DFT results

Calculations on Al(CH3)2Cp adsorbed on Al/Cu-terminated θ-CuAl2(101) with rev-vdW-DF2 yield an adsorption zero-point energy difference, adsorbed minus free state of -0.01 eV, a net Bader charge of the adsorbate of -0.20 e, a work function change upon adsorption at one adsorbate per 1.41 nm² of -0.20 eV and a highest-frequency harmonic mode of the adsorbate of 3134 1/cm. With rev-vdW-DF2, we obtain for c-CH(CH₂CH₃)CH₂CH₂CH₂CH₂/Ir(100) an adsorption zero-point energy difference, adsorbed minus free state of -0.12 eV, a net Bader charge of the adsorbate of 0.12 e, a work function change upon adsorption at one adsorbate per 1.19 nm² of -0.88 eV and a highest-frequency harmonic mode of the adsorbate of 3021 1/cm. With rev-vdW-DF2, we obtain for SiCl₃N(CH₃)₂* on Si-terminated HfSi(210) (cell axes b < c < a) an adsorption zero-point energy difference, adsorbed minus free state of 0.03 eV, a net Bader charge of the adsorbate of -0.14 e, a work function change upon adsorption at one adsorbate per 1.07 nm² of -0.57 eV and a highest-frequency harmonic mode of the adsorbate of 3033 1/cm. Calculations on CH₃OH* on Si-terminated ZrSi₂(021) (c < a < b) with rev-vdW-DF2 yield an adsorption zero-point energy difference, adsorbed minus free state of 0.04 eV, a net Bader charge of the adsorbate of -0.05 e, a work function change upon adsorption at one adsorbate per 0.92 nm² of -0.84 eV and a highest-frequency harmonic mode of the adsorbate of 3413 1/cm. With rev-vdW-DF2, we obtain for HCN on Al/Ru-terminated RuAl(110) an adsorption zero-point energy difference, adsorbed minus free state of 0.06 eV, a net Bader charge of the adsorbate of -1.34 e, a work function change upon adsorption at one adsorbate per 1.01 nm² of -0.14 eV and a highest-frequency harmonic mode of the adsorbate of 3004 1/cm.